At the PBEsol on r2SCAN+rVV10 geometries level, perovskite YScO3 (stress-free, space group Pnma, pseudocubic axes a ≤ b ≤ c) (remark: not checked against measurements) shows a mean Born effective charge of O along a of -2.69 e, a mean Born effective charge of O along b of -2.69 e and a mean Born effective charge of O along c of -2.45 e.
According to PBEsol on r2SCAN+rVV10 geometries, TiO2 in the anatase structure with Ti-site substitution of 1 Sn per 8 f.u. (P-42m phase under 0% (101) epitaxial strain, crystallographic axes of ideal anatase) (remark: not checked against measurements) has a mean Born effective charge of O along a of -3.07 e, a mean Born effective charge of O along b of -3.07 e and a mean Born effective charge of O along c of -2.71 e.
At the PBEsol on r2SCAN+rVV10 geometries level, MgO:Be (rock salt, 4 Be_Mg in 16 f.u.) (one quasi-random supercell, film orientation: (111), biaxial strain: -2%, space group: P1, pseudocubic axes: a ≤ b ≤ c) (remark: not checked against measurements; for one orientation of the dopants) shows a mean Born effective charge of O along a of -1.95 e, a mean Born effective charge of O along b of -1.95 e and a mean Born effective charge of O along c of -1.94 e.
At the PBEsol on r2SCAN+rVV10 geometries level, an anatase-based superlattice with TiO2 and SnO2 layers parallel to the (001) plane (1/1 cation-plane stacking, zero stress, I-4m2, ideal anatase axes a ≤ b) (remark: not checked against measurements) shows a mean Born effective charge of O along a of -2.62 e, a mean Born effective charge of O along b of -2.62 e and a mean Born effective charge of O along c of -2.43 e.
According to PBEsol on r2SCAN+rVV10 geometries, perovskite SrTiO3:La,Sc (2 La_Sr + 2 Sc_Ti per 8 f.u.) (single quasirandom supercell relaxed to zero stress, Cc, pseudocubic axes ordered a ≤ b ≤ c) (remark: not checked against measurements) has a mean Born effective charge of O along a of -2.97 e, a mean Born effective charge of O along b of -2.97 e and a mean Born effective charge of O along c of -2.96 e.
According to PBEsol on r2SCAN+rVV10 geometries, the perovskite phase of LaScO3 (orthorhombic Pnma, fully relaxed, pseudocubic setting with a ≤ b ≤ c) (remark: not checked against measurements) has a mean Born effective charge of O along a of -2.67 e, a mean Born effective charge of O along b of -2.80 e and a mean Born effective charge of O along c of -2.80 e.
At the PBEsol on r2SCAN+rVV10 geometries level, TiO2 in the rutile structure with Ca on 1 of the Ti sites and F on 2 of the O sites in 8 formula units (most stable of the configurations tested, unstressed P1 structure, axes as in ideal rutile with a ≤ b) (remark: not checked against measurements) shows a mean Born effective charge of O along a of -2.80 e, a mean Born effective charge of O along b of -2.71 e, a mean Born effective charge of O along c of -3.27 e, a mean Born effective charge of F along a of -1.51 e, a mean Born effective charge of F along b of -1.58 e and a mean Born effective charge of F along c of -1.75 e.
At the PBEsol on r2SCAN+rVV10 geometries level, a perovskite SrHfO3 supercell of 8 formula units with 1 O replaced by N and another 1 by F (lowest-energy config. found, stress = 0, SG P1, pseudocubic a ≤ b ≤ c) (remark: not checked against measurements) shows a mean Born effective charge of O along a of -2.79 e, a mean Born effective charge of O along b of -2.81 e, a mean Born effective charge of O along c of -2.58 e, a mean Born effective charge of N along a of -1.95 e, a mean Born effective charge of N along b of -1.97 e and a mean Born effective charge of N along c of -5.00 e.